First-principles data

Compound; Symmetry; System; Method; Ionization potential [eV]
Sr2MnSi2O7; P-421m; (100) surface, ending in O over Sr, from the bulk band edges; HSE06; 6.29
half-Heusler ScNiBi; -; (100)-oriented surface, terminated by half a layer of Ni, with ScBi beneath, from the bulk band edges; r2SCAN; 3.68
CuAu-I ordered InGaAs₂; -; (112)-oriented surface, As-terminated, with InGa beneath, from the bulk band edges; r2SCAN+rVV10; 5.01
Sr5CaSe6; C2/m; (10-1) surface, ending in Sr5CaSe6 over Sr5CaSe6, from the bulk band edges; r2SCAN+rVV10; 4.80
MgVN2; P2/c; (10-1) surface, ending in MgVN2 over MgVN2, from the bulk band edges; HSE06; 4.18
tetragonal Ag₃InGa₂Se₆; I4̄; (110)-oriented surface, Se-terminated, with Ag₃Ga₃Se₄ beneath, from the bulk band edges; HSE06; 6.03
orthorhombic BiMg₂VO₆; Cmcm; (010)-oriented surface, terminated by half a layer of O, with BiMg₂ beneath, from the bulk band edges; HSE06; 5.81
hexagonal Ca₅P₃F; P6₃/mcm; (0001)-oriented surface, terminated by half a layer of Ca₂F, with Ca₃P₃ beneath, from the bulk band edges; HSE06; 2.20
monoclinic CoZr₂S₄; Cm; (100)-oriented surface, terminated by 4 S, with 4 Zr, 4 S and Co beneath, from the bulk band edges; HSE06; 5.64
tetragonal ZnBeSi₂N₄; I4̄; (110)-oriented surface, N-terminated, with BeSi beneath, from the bulk band edges; r2SCAN; 7.09
scheelite-type BaWO₄; -; (110)-oriented surface, O-terminated, with O beneath, from the bulk band edges; HSE06; 8.29
monoclinic AgVTeO₅; P2₁/c; (011)-oriented surface, AgO-terminated, with Te and O beneath, from the bulk band edges; HSE06; 6.54
Cu3Mo2O9; Pnma; (101) surface, ending in 2 O (out of 3 O) over Cu, 2 O (out of 3 O), Mo (out of MoO), O (out of MoO), O (out of 3 O), Mo, O (out of 3 O) and O, from the bulk band edges; r2SCAN; 7.18
monoclinic Li₅TaO₅; C2/m; (010)-oriented surface, Li₅TaO₅-terminated, with Li₅TaO₅ beneath, from the bulk band edges; HSE06; 6.53
kesterite Cu₂BeSnSe₄; -; (102)-oriented surface, terminated by half a layer of Se, with Cu₂BeSnSe beneath, from the bulk band edges; r2SCAN; 5.42
Ag2In2Te3S; C2; (001) surface, ending in Ag over Te, from the bulk band edges; r2SCAN+rVV10; 5.21
In3GaSb4; I-42m; (110) surface, ending in InGaSb2 over Sb, from the bulk band edges; HSE06; 4.84
MgCd2Se2S; Cmc21; (110) surface, ending in MgCdSeS over MgCdSeS, from the bulk band edges; HSE06; 6.63
orthorhombic MgB₂C₂; Cmce; (111)-oriented surface, B-terminated, with C, B, C and BC beneath, from the bulk band edges; HSE06; 5.08
monoclinic AgGaTeSe; Cc; (110)-oriented surface, Ag-terminated, with Te beneath, from the bulk band edges; r2SCAN+rVV10; 5.24
double perovskite Ba₂CaTeO₆; -; (110)-oriented surface, terminated by 2 O, with Ba₂CaTeO₂ beneath, from the bulk band edges; HSE06; 6.77
tetragonal Ca₂Bi; I4/mmm; (101)-oriented surface, terminated by half a layer of Ca, with Ca and Bi beneath, from the bulk band edges; r2SCAN+rVV10; 2.75
Li4Sr3Si2N6; C2/m; (001) surface, ending in half a plane of Sr over 2 Li, from the bulk band edges; HSE06; 2.39
monoclinic Li₂Sn(OH)₆; P2₁/c; (011)-oriented surface, terminated by half a layer of H, with Li beneath, from the bulk band edges; HSE06; 7.38